DFT results

r²SCAN run on RbLaS₂ (R3̄m, #166) finished: electronic permittivity by r2SCAN = 4.34
r2SCAN+rVV10 with HSE06 band edges run on F-43m YPtSb(100) on Fm-3m NaF(100) finished: valence offset (film less substrate) = 6.50 eV, conduction offset (film less substrate) = -1.70 eV
r2SCAN+rVV10 run on ZrIr₃(110) (Pm3̄m)/SrTiO₃(100) (Pm3̄m) interface, lattice match 4 (remark: this method failed a lab check: work of separation) finished: work of separation = 2.19 J/m²
r2SCAN+rVV10 run on film of In(101) on YPO₄(100) (remark: this method failed a lab check: a work of adhesion's change between two substrates) finished: work of separation = 0.470 J/m², work of adhesion (at most twice the metal's surface energy) = 0.474 J/m², contact angle = 94.8 degrees
HSE06 with r2SCAN's spin-orbit shift run on vertical GaS/MoTe₂ heterostructure of monolayers finished: calculated lower sheet's gap = 1.37 eV, calculated upper sheet's gap = 3.30 eV
r2SCAN+rVV10 run on WS₂(0001) (P6₃/mmc)/LaAlO₃(0001) (R3̄c) interface finished: work of separation = 0.377 J/m², shortest distance across = 2.99 Å, interface dipole = 0.0307 eV
HSE run on In5P3S3 (Pmm2) finished: calculated least direct gap = 1.73 eV, calculated band gap with spin-orbit coupling = 1.73 eV
r²SCAN run on Sn dissolved in Cu at 850 K finished: free energy of segregation to grain boundaries = -0.577 eV, segregation energy at the deepest site = -1.01 eV, volume added per dissolved atom = 10.6 Å³
r2SCAN+rVV10 run on I4/m Ta4N5(001) on Fm-3m Xe(100) (remark: this method failed a lab check: work of separation) finished: work of separation = 0.276 J/m²
r2SCAN+rVV10 run on CaF₂(111) (Fm3̄m)/MgTi₂O₅(001) (Cmcm) interface finished: work of separation = 0.685 J/m², shortest distance across = 1.97 Å, interface dipole = 0.373 eV
r2SCAN+rVV10 with HSE06 band edges run on R-3m SrNiF6(11-20) on P63cm YInO3(10-10) finished: valence offset (film less substrate) = -2.64 eV, conduction offset (film less substrate) = -2.38 eV
dielectric-dependent PBE0 run on amorphous CaTiO3 on 4H-SiC (remark: a learned potential made the glass) finished: calculated insulator gap = 5.73 eV
r2SCAN+rVV10 with HSE06 band edges run on Fm-3m MgS(100) on Fd-3m Si(100) finished: valence offset (film less substrate) = -2.30 eV, conduction offset (film less substrate) = 0.422 eV
r2SCAN+rVV10 with HSE06 band edges run on SrO(100) (Fm3̄m)/TbN(100) (Fm3̄m) junction, lattice match 2 (remark: 4f levels left out) finished: valence offset (film less substrate) = -1.68 eV, conduction offset (film less substrate) = 2.36 eV
r2SCAN+rVV10 with HSE06 band edges run on Zr₃O(0001) (R3̄c) contact on WS₂(0001) (P6₃/mmc) (remark: this method failed a lab check: a barrier's change between two metals on one substrate) finished: electron barrier = 0.639 eV, hole barrier = 0.865 eV
HSE run on ordered CdTe₀.₂₅S₀.₇₅ (P4̄3m, #215) finished: calculated band gap = 1.61 eV